| Crystal | Space group | Functional | Remark | Mixing energy relative to Nb2C and Ta2C in the P-31m structure [meV atom⁻¹] |
|---|---|---|---|---|
| TaNbC | Cm, no. 8 | AM05 | doubtful: it includes the strain energy of another functional's geometry | -2.380 |